DFT results

Compound & Symmetry & System & Theory & Remark & Result \\
\hline
NH₂⁻ formation from Ti(NH₂)₂ by gas-phase DEA with loss of neutral Ti(NH₂) & - & - & r2SCAN-D4//ωB97X-D3(BJ) & not checked against measurements & thermochemical threshold energy at 0 K 3.43 eV \\
F/RuAl(110) with 4.0 F atoms nm⁻² adsorbed on the originally clean surface & - & reaction HF(g) → F(surface) + 1/2 H2(g), A = 1.00 nm² per surface cell & rev-vdW-DF2//r2SCAN+rVV10 & r2SCAN+rVV10 missed its lab check; a rebuilt layer, which a real surface needn't reach; r2SCAN+rVV10's magnetism here may be an artefact & mean reaction energy (from zero up to this coverage) -1.04 eV \\
bare Ru(0001) slab & - & reaction Hf(NMe2)4 → Hf(NMe2)3* + NMe2* (Hf(NMe2)4 = tetrakis(dimethylamido)hafnium) at a full inhibitor layer of diethyl sulfide (bound by Et2S → C2H5S* + C2H5*; 2.5 per nm²), less one molecule per cell,, slab cell with a surface area of 1.57 nm² & r2SCAN+rVV10 & the inhibitors move aside, over an unknown barrier & reacting Hf-N distance at the transition state 3.25 Å; reacting Hf-Ru distance at the transition state 2.69 Å; reacting N-Ru distance at the transition state 2.05 Å \\
rhombohedral La₂CCl & R3̄m & r2SCAN-optimized geometry & LAK + Boltzmann transport with a constant mean free path & not checked against measurements & transverse orbital magnetoresistance Δρ/ρ (averaged over three axes, with field times mean free path at 100 T nm) 0.30 %; transverse orbital magnetoresistance Δρ/ρ (averaged over three axes, with field times mean free path at 1000 T nm) 17 %; longitudinal orbital magnetoresistance Δρ/ρ (averaged over three axes, with field times mean free path at 100 T nm) 0.12 %; longitudinal orbital magnetoresistance Δρ/ρ (averaged over three axes, with field times mean free path at 1000 T nm) 5.8 % \\
one N atom replacing one O atom in a-InGaZnO₄ at a reduced density of 5.53 g/cm³ & - & on a fourfold-coordinated O site with In neighbors at 2.13, 2.16, 2.22 and 2.34 Å in the defect-free host & HSE06 (relaxed in HSE06) & a learned potential made the glass; not checked against measurements, and a related check on crystals missed; one site in one model & effective correlation energy U -0.09 eV \\
β-Ga₂O₃ & C2/m & Cl replacing O (Cl_O), charge +1, on the O site with 3 Ga at 1.84 to 1.94 Å, atom: O with 4 Ga at 1.89 to 2.06 Å, 2.9 Å from the defect & r2SCAN meta-GGA & - & Bader charge of O (ground state) -1.30 e; change in the Bader charge of O (from the perfect crystal) 0.01 e \\
aqueous C2H4N3⁺ & - & singlet, protonated at ring N ×2; ligand, in any protonation state: 1,2,4-triazole & B3LYP-D4/C-PCM with 12 explicit outer waters & - & mean number of hydrogen bonds donated to the outer waters 2; mean number of hydrogen bonds accepted from the outer waters 1 \\
Al_2 cluster on TiN(111) with O at 100% of the next-layer N sites & - & lowest-energy isomer identified, without surface reaction & RPBE & the same calculation in r2SCAN+rVV10 missed its lab check; an idealized termination & binding energy per atom against isolated adatoms (positive if bound) -0.13 eV; energy to detach one atom as an isolated adatom -0.26 eV; energy per atom relative to the bulk metal 0.28 eV; binding energy per atom against free atoms (positive if bound) 2.88 eV \\
appearance of H⁺ from gaseous SnH₂ under electron impact (co-products: SnH + 2 e⁻) & - & - & ωB97M-V//ωB97X-D3(BJ) & not checked against measurements & thermochemical threshold energy at 0 K 16.03 eV \\
N substituting for O at the 180° domain wall on (010) in ferroelectric orthorhombic (Pca2_1) HfO₂ & - & with the tetragonal pattern reversed and the polar layers in register, which is locally Pbca, at +1% biaxial strain across the polar axis, charge -1, defect at (0.25, 0.75, 0.25) of the non-polar parent's cell, 3-fold O site, one defect per 53 Å² of wall & HSE06 on r2SCAN+rVV10 geometries & not checked against measurements; uncorrected for its images' field, which can attract the wall & binding energy to the wall (positive if they attract) 0.076 eV; size of its energy difference between the two domains 0.001 eV \\
amorphous InGaO_x (In/Ga = 1/2) & - & O atom (bonded to 2 In and 1 Ga at 1.83 to 2.09 Å), pristine structure from quench run 2 & r2SCAN meta-GGA & such values missed their lab check; a learned potential made the glass & quadrupole coupling C_Q of ¹⁷O 4.35 MHz; field-gradient asymmetry η 0.53 \\
CHNH₂* dissociation to NH₂* + CH* on Al₃Ta(110)-Al & - & - & optB88-vdW//rev-vdW-DF2 & not checked against measurements & reaction energy (each species adsorbed separately) -1.17 eV \\
P42/nmc tetragonal HfO₂, Ca on 3.12% of cation sites, compensating O vacancies on 1.56% of O sites & - & Hf₃₁CaO₆₃ SQS supercell, one configuration, matched to the polar phase's (001) plane at -3% biaxial strain, own lowest-energy orientation & GGA-PBEsol & not checked against measurements & calculated band gap (counting any defect levels) 4.04 eV \\
amorphous InZnO_x (In/Zn = 1/1) & - & Zn atom (bonded to 4 O; 3.89 Å from the defect) at interstitial H (charge -1; as a hydroxyl; nearest metals In at 2.6 Å, In at 2.7 Å, In at 2.7 Å, Zn at 2.9 Å and Zn at 3.1 Å) & LAK on r2SCAN geometries & such values missed their lab check; a learned potential made the glass; metals trap two of the electrons, and in HSE06 such forms are almost never as stable as charge +1; includes a lasting rearrangement of the glass & quadrupole coupling C_Q of ⁶⁷Zn 38.1 MHz \\
amorphous phase of In-Ga-Zn-O with 3:1:1 cation stoichiometry & - & O atom (bonded to 4 In; 2.98 Å from the defect) at an O vacancy (charge 0; the missing O was bonded to 3 In; nearest metals In at 1.9 Å, In at 1.9 Å, In at 2.0 Å, Ga at 3.5 Å and In at 3.8 Å) & r2SCAN meta-GGA & not checked against measurements; a learned potential made the glass; with the core hole its sign may differ & initial-state O 1s binding-energy shift (relative to its element's mean in the defect-free film) 0.45 eV; initial-state O 1s binding-energy shift (relative to the same atom without the defect) 0.19 eV \\
bare W(110) slab & - & reaction HfCp(NMe2)3 → C11H22HfN3* + H* (by C-H scission; HfCp(NMe2)3 = (cyclopentadienyl)tris(dimethylamido)hafnium) at a full inhibitor layer of CF3COOH (bound by CF3COOH → C2OF3* + O* + ½ H2; 3.4 per nm²), less one molecule per cell,, slab cell with a surface area of 1.48 nm² & r2SCAN+rVV10 & - & reacting C-H distance at the transition state 1.45 Å; reacting H-W distance at the transition state 2.01 Å; reacting C-W distance at the transition state 3.05 Å \\
perovskite-type SrTiO₃ co-doped on the Ti sublattice with 1 Sc and 1 Ta per 8 formula units & - & most stable configuration found, fully relaxed cell, monoclinic Cm, pseudocubic a ≤ b ≤ c, monodomain, constant strain, T = 0 K & DFT-LDA & the same calculation in r2SCAN+rVV10 missed its lab check; a very soft mode makes the permittivity uncertain along one axis; functionals give different space groups; the cell is polar, so this may be a frozen ferroelectric's response; omits the quantum motion that keeps real SrTiO3 non-polar & lowest principal static permittivity 101; middle principal static permittivity 293; highest principal static permittivity 960 \\
HF-mediated Sn–O bond scission in the SnO₂ model cluster Sn(OH)₃-OSn(OH)₃ in water & - & 2 additional explicit waters, etchant concentration 1 mol/L, via initial coordination of the entering group to the metal & ωB97M-V/SMD//B3LYP-D4 & this method missed its lab check; the metal has fewer neighbors than in many solids, so may react far more easily than its film; the metal may hold too few waters; ωB97M-V's barriers on metals are below measured ones; forms with a further bridge, which can be much lower, were left out & gas-phase electronic part of the Gibbs energy barrier at 25 °C 7.7 kJ/mol; continuum solvation part of the Gibbs energy barrier at 25 °C 35.1 kJ/mol; zero-point part of the Gibbs energy barrier at 25 °C -1.5 kJ/mol; thermal enthalpy part of the Gibbs energy barrier at 25 °C -1.8 kJ/mol; entropic (-TΔS) part of the Gibbs energy barrier at 25 °C 3.9 kJ/mol \\
free-standing (110) slab of polar orthorhombic (Pca21) Hf₀.₅Zr₀.₅O₂ with 3 cation layers & - & polar c axis, layer-by-layer Hf/Zr ordering, no adsorbates & r2SCAN+rVV10 & not checked against measurements; it may have no barrier to the lower form; only metastable; the k-mesh can miss a band edge & electron affinity (from the bulk band edge, face with the higher vacuum level) 1.31 eV; electron affinity (from the bulk band edge, face with the lower vacuum level) 1.28 eV \\
HfO2 & Pca21 & Cr on Hf's site & r2SCAN meta-GGA & - & distance from the Cr atom to its nearest neighbour, O (charge +2) 1.64 Å; displacement of the Cr atom from the lattice site (charge +2) 0.24 Å; distance from the Cr atom to its nearest neighbour, O (charge +1) 1.65 Å; displacement of the Cr atom from the lattice site (charge +1) 0.29 Å; distance from the Cr atom to its nearest neighbour, O (charge -1) 1.96 Å; displacement of the Cr atom from the lattice site (charge -1) 0.28 Å \\
gas-phase reaction AlMe2F → AlMe2 + F & - & - & PBE0-D3(BJ) & - & Al-F distance to the leaving ligand in the reactant 1.659 Å; total Wiberg-Mayer bond order to the leaving ligand 0.66; relaxed force constant of the bond that breaks 427 N/m; Bader charge on the leaving ligand in the reactant -0.89 e; electronic dissociation energy to unrelaxed fragments 656 kJ/mol \\
gaseous Ru(O2CH)3⁺ & - & cation of: tris(formato)ruthenium & ωB97M-V//ωB97X-D3(BJ) & - & ground-state spin multiplicity 3 \\
hydrogen-passivated Si₀.₅Ge₀.₅(100)-2×1 surface (one H on each dimer atom) & - & F atom (bonded to Si of the surface; one of 2 alike) of reacted F2 (split into 2 × F (on Si)), coverage = 0.82/nm2 & PBEsol ΔSCF on r2SCAN+rVV10 geometries & not checked against measurements; one random arrangement of the alloy; other products may be lower & core-level F 1s binding-energy shift (relative to F bonded to F in gaseous F2) -6.21 eV \\
orthorhombic TiSi₂ & Fddd & free-standing 1.7 nm thick (001) film, lattice parameters a < b < c, film of 8 atomic layers with ordered fluorine adsorption on the top side (5.1 atoms nm⁻²), conduction along [11̄0] at 300 K, resolved by projection onto atom-centered spheres & r2SCAN meta-GGA & - & share of the ballistic conductance (layer 6 from the top, Ti/Si) 12.2 %; share of the ballistic conductance (layer 7 from the top, Ti/Si) 11.3 %; share of the ballistic conductance (layer 8 from the top, Ti/Si) 18.3 % \\
interstitial H in amorphous In-Ga-Zn oxide (In:Ga:Zn = 1:3:6) & - & mean over samples & DD-PBE0 + transition-state theory with r2SCAN prefactors & a learned potential made the glass; the activation energy is too high, to judge by measurements & log10 of the defect's diffusivity in cm²/s (charge +1, at 100 °C) -17.0; log10 of the defect's diffusivity in cm²/s (charge +1, at 200 °C) -13.7; log10 of the defect's diffusivity in cm²/s (charge +1, at 300 °C) -11.6; log10 of the defect's diffusivity in cm²/s (charge +1, at 400 °C) -10.1 \\
I–F bond scission on electron attachment to gas-phase IF giving I⁻ and neutral F & - & - & CCSD(T)//ωB97X-D3(BJ) & not checked against measurements & thermochemical threshold energy at 0 K -0.23 eV \\
monoclinic Al₇BN₈ & Cm & O interstitial (Oᵢ), ordered alloy & DD-RSH-CAM & a lower state may be missing; this method missed its lab check & lowest stable charge -2 e \\
3C-SiC (F-43m) with Sb on 3.7% of the C sites (1.8×10²¹ cm⁻³) & - & periodic array of neutral dopants, at the undoped r2SCAN lattice, no spin-orbit coupling & LAK on r2SCAN geometries & the same calculation in HSE06 missed its lab check & optical effective mass (undoped host with as many electrons in rigid bands) 0.388 m_e; unscreened plasma energy (undoped host with as many electrons in rigid bands) 2.52 eV \\
monoclinic ZrO₂ & P2₁/c & Si replacing Zr complexed with N replacing O (Si_Zr–N_O), charge +3, at a 3-fold site of O, C1 symmetry, atom: the defect's Si, with 4 O and 1 N as neighbours & r2SCAN meta-GGA & - & on-site force constant (stiffest axis, with all other atoms held) 37.1 eV/Å²; on-site force constant (middle axis, with all other atoms held) 30.2 eV/Å²; on-site force constant (softest axis, with all other atoms held) 22.9 eV/Å² \\
the reaction cyclo[CH(O)CH2CHCHCHCHCH2CH]* + O* → cyclo[C(O)CH2CHCHCHCHCH2CH]* + OH* on Cu(111) & - & - & rev-vdW-DF2 & this method missed its lab check & activation barrier from the separately adsorbed reactants 1.24 eV \\
solid Ni(C8H17N4)2 (C8H17N4 has SMILES CN(C)N=CC=N[N-]C(C)(C)C) & - & molecular crystal in the P1̄ structure, primitive cell of 2 formula units & r2SCAN+rVV10//rev-vdW-DF2 & the same calculation in rev-vdW-DF2 missed its lab check on differences between like compounds & static sublimation energy (no vibrations) 144.9 kJ/mol; sublimation enthalpy at 298 K (estimated as the static energy minus 2RT) 140.0 kJ/mol \\
CH₂CHCH* dissociation to C₂H₂* + CH₂* on NiSi₂(111)-Si & - & - & harmonic transition-state theory on optB88-vdW//rev-vdW-DF2 & the same calculation in rev-vdW-DF2 missed its lab check on barriers & log10 of the forward rate constant in s⁻¹ (200 °C) -6.9; log10 of the forward rate constant in s⁻¹ (300 °C) -3.4; log10 of the forward rate constant in s⁻¹ (400 °C) -0.9; log10 of the backward rate constant in s⁻¹ (300 °C, per site at unit coverages) 5.2 \\